Calculated properties

- (310)-oriented cubic Ca3AsBr3 surface (space group No. 221), top layer Br (out of CaAsBr), then a half-occupied layer of Ca2Br2, Br (out of CaAsBr) and Ca2Br2, from the bulk band edges: r2SCAN+rVV10 IP 4.83 eV
- (001)-oriented triclinic Ba2Zn2B6O13 surface (space group No. 2), top layer O, then Zn, from the bulk band edges: r²SCAN IP 6.88 eV